DFT results

Calculations on W substituting for Nb (site 2 of 2) in a sheet of Nb2Mo3Se10 (1 in 4) with hybrid DFT (HSE06) yield a work function of 5.60 eV.
With DFT-LDA, we obtain for the (010) facet of orthorhombic Al1 Ru3 Sc2 (Cmmm) (6.6 Å film) a work function of 4.14 eV.
Calculations on the (100) facet of orthorhombic Ta5 W1 (Cmmm) (13.8 Å film) with hybrid DFT (HSE06) yield a work function of 4.92 eV.
Calculations on the (11-20) surface of HfTi2C2 (R-3m) (9.4 Å film) with DFT (PBEsol) yield a work function of 3.30 eV.